[DFT-r2SCAN] CaLaIn2 [P4/mmm]: permittivity at 633 nm (ε1) = -7.0, permittivity at 633 nm (ε2) = 23
[r2SCAN+U] monoclinic strontium ferrate(IV) [No. 12]: electron density of states mass = 16 m_e, effective density of conduction states at 300 K = 1.6e+21 per cm³, distance to the next conduction band of its spin = 0.02 eV, hole mass = 5.1 m_e, hole density of states mass = 7.2 m_e, effective density of valence states at 300 K = 4.8e+20 per cm³
[DFT-r2SCAN] trigonal SrAl(PO4)2 [No. 164] (remark: elastically unstable): density = 3.37 g/cm³
[r2SCAN+U] tetragonal Sr2MnNbO6 [No. 87]: quadrupole coupling size (Mn) = 52.5 MHz, highest NQR line (Mn) = 15.7 MHz, field gradient Vzz (Nb) = 6.35 ×10²¹ V/m², field gradient's asymmetry (Nb) = 0.01, quadrupole coupling size (Nb) = 49.1 MHz, highest NQR line (Nb) = 8.19 MHz
[DFT-r2SCAN] orthorhombic Ca6Ir2Ag [No. 71]: nearest neighbours (Ir–Ir) = 2.58 Å, nearest neighbours (Ca–Ir) = 2.83 Å, nearest neighbours (Ir–Ag) = 2.90 Å, nearest neighbours (Ca–Ag) = 3.23 Å
[DFT-r2SCAN] K2Hg7 [P-3m1]: bulk modulus = 19 GPa
[DFT-r2SCAN] tetragonal Lu2MgGe2 [No. 127]: energy of formation = -0.8 eV per atom
[r2SCAN+rVV10] hexagonal Tl3PO3S [No. 173]: mean Bader basin volume (Tl) = 32.3 Å³, mean Bader basin volume (P) = 4.1 Å³, mean Bader basin volume (O) = 15.5 Å³, mean Bader basin volume (S) = 26.0 Å³
[DFT-r2SCAN] Hg3AsO4 [P21/c]: calculated least direct gap with spin-orbit coupling = 1.49 eV
[r2SCAN+U] tetragonal Li2UPuF8 [No. 82]: net moment = 0.0 μB per atom
[r2SCAN+rVV10] ZrP2S7 [Fddd]: shear modulus = 14.4 GPa, Young's modulus = 34.7 GPa, Poisson ratio = 0.20, density = 2.62 g/cm³, hydrostatic bulk modulus = 17.9 GPa, universal anisotropy index = 1.3
[DFT-r2SCAN] tetragonal Cu10Zn2Sb4S13 [No. 121]: electron mass (in the ab plane) = 0.68 m_e, electron mass (along c) = 1.1 m_e
[DFT-r2SCAN] K3NaIrO6 [R-3c]: cohesive energy with spin-orbit coupling = 3.76 eV/atom
[DFT-r2SCAN] tetragonal Ca2RuIrSi2 [No. 115]: interband ε2 (0.5 eV) = 4.8, interband ε2 (0.75 eV) = 3.0, interband ε2 (1 eV) = 18, interband ε2 (1.25 eV) = 24, interband ε2 (1.5 eV) = 23, interband ε2 (2 eV) = 13
[DFT-r2SCAN] rhombohedral Ba2PtCuZn6 [No. 166]: bulk modulus = 62 GPa
[r2SCAN+U] orthorhombic SmErCr2O8 [No. 22]: nearest neighbours (Cr–O) = 1.69 Å, nearest neighbours (Er–O) = 2.31 Å, nearest neighbours (Sm–O) = 2.34 Å
[DFT-r2SCAN] tetragonal Nb4GaSb2 [No. 140]: mean Bader charge (Nb) = 0.68 e, mean Bader charge (Ga) = -0.87 e, mean Bader charge (Sb) = -0.93 e
[DFT-r2SCAN] monoclinic K2Mn3S4 [No. 13]: Curie Weiss temperature = -1770 K
[DFT-r2SCAN] cubic YbBe13 [No. 226]: plasma frequency = 2.80 eV, rms Fermi velocity = 3.74 ×10⁵ m/s, resistivity times mean free path = 25.3 ×10⁻¹⁶ Ω m²
[DFT-r2SCAN] Pd8SnAs2 [P-1] (remark: metallic, and in good metals electrons carry most of the heat): bulk over shear modulus = 3.91, longitudinal sound speed = 4.44 km/s, transverse sound speed = 1.94 km/s, mean sound speed = 2.19 km/s, Debye temperature = 259 K, minimum lattice thermal conductivity = 0.73 W/(m K)
[DFT-r2SCAN] trigonal CsRbHgF6 [No. 156]: electrons per atom (filled shells, Cs 5p) = 5.9, band centre from the valence band top (filled shells, Cs 5p) = -4.35 eV, electrons per atom (filled shells, Rb 4p) = 6.0, band centre from the valence band top (filled shells, Rb 4p) = -7.30 eV, electrons per atom (filled shells, Hg 5d) = 9.3, band centre from the valence band top (filled shells, Hg 5d) = -5.50 eV
[r2SCAN+rVV10] monoclinic CuTeSe4 [No. 13]: mean Bader basin volume (Cu) = 14.9 Å³, mean Bader basin volume (Te) = 30.1 Å³, mean Bader basin volume (Se) = 26.7 Å³
[r2SCAN + spin-orbit coupling] triclinic Na5P3O10·6H2O [No. 2]: valence spin splitting = 0.00 meV, valence spin splitting coefficient α = 0.00 eV Å, conduction spin splitting = 0.00 meV, conduction spin splitting coefficient α = 0.00 eV Å
[DFT-HSE06] Ge2SeS3 [Cm]: calculated band gap = 2.7 eV
[DFT-r2SCAN] tetragonal YNi4P2 [No. 136]: permittivity at 633 nm (ε1) = -3.2, permittivity at 633 nm (ε2) = 14
[r2SCAN+U] Ca2MnO4 [I41/acd]: shear modulus = 84.6 GPa, Young's modulus = 215 GPa, Poisson ratio = 0.27, density = 4.10 g/cm³, hydrostatic bulk modulus = 156 GPa, universal anisotropy index = 0.19 [lab value: Ca2MnO4 (K2NiF4 type, I4/mmm): density 4.067 g/cm³ (powder, 298 K, from measured lattice constants, X-ray density)]
[r2SCAN+rVV10 shifted to the HSE06 gap] trigonal RbTlPuCl6 [No. 163]: refractive index at 589 nm (across c) = 1.92, refractive index at 589 nm (along c) = 1.85
[r2SCAN+U] trigonal PbMgNiF6 [No. 163]: volume = 14 Å³ per atom
[DFT-r2SCAN] tetragonal LaIrCuSi2 [No. 119]: unscreened plasma energy of free electrons = 4.38 eV, least unscreened plasma energy over polarisations = 3.81 eV, lowest plasmon = 15.61 eV, sunlight absorbed by an opaque piece = 44 %, daylight through a 10 nm film = 36 %, width of hyperbolic range = 0.00 eV
[r2SCAN+rVV10] Cs2YbBr2F2 [I4/mmm]: volume = 28 Å³ per atom
[DFT-r2SCAN] hexagonal Hf6BBi2 [No. 189]: states at the Fermi level = 0.29 per eV per atom
[DFT-r2SCAN] β-silicon nitride: mean electron mass = 0.51 electron masses [lab value: Si3N4 (amorphous): electron mass 0.5 m_e (film, approximate value)]